First-principles data

Crystal; Symmetry; Method; Remark; Formation energy per atom [eV per atom]
BaMnSb; P4/nmm; PBEsol; not the ground state; -0.37
monoclinic Ba2CaPbTe4 (barium calcium lead telluride); No. 10; PBEsol; -; -1.38
Na2MgSbH; P4/mmm; r2SCAN; -; -0.40
trigonal ordered LiBa0.5Ca0.5Bi; No. 164; PBEsol; -; -0.87
cubic NbIrPb intermetallic; No. 216; r2SCAN; -; -0.30
tetragonal BeHg3S4 (beryllium mercury sulfide); No. 121; PET-OMat-S+D3(BJ) (machine-learned potential); -; -0.41
K4Rb2Au4BrCl; I-4m2; mBEEF; -; -0.94
Cu2CdSiSe2Te2; C2; rev-vdW-DF2; doubtful: it includes the strain energy of another functional's geometry; -0.21
trigonal Au2In2Sb (gold indium antimonide); No. 164; MS-B86bl; doubtful: it includes the strain energy of another functional's geometry; -0.15
trigonal Ta3MoGa2C2 (tantalum molybdenum gallium carbide); No. 156; r2SCAN; -; -0.49
orthorhombic ordered Ga0.5Al0.5BAs2; No. 38; LDA; -; 0.00
Ag2SrSnCl6; R3; PBEsol; -; -1.23